{"formula": "Ge(100)-(2×1), with one H on each dimer atom", "case": "reaction Ge-H* + SiMe3(NMe2) → Ge-NMe2* + SiHMe3 (SiMe3(NMe2) = (dimethylamino)trimethylsilane), 1.28 nm² cell", "xc": "r²SCAN+rVV10", "dTS(Ge–N) of the bond formed in the reaction [angstrom]": 2.01, "dTS(Si–H) of the bond formed in the reaction [angstrom]": 1.69, "dTS(Ge–H) of the bond cleaved in the reaction [angstrom]": 1.94, "lower limit on the imaginary-mode wavenumber at the TS [cm-1]": 109}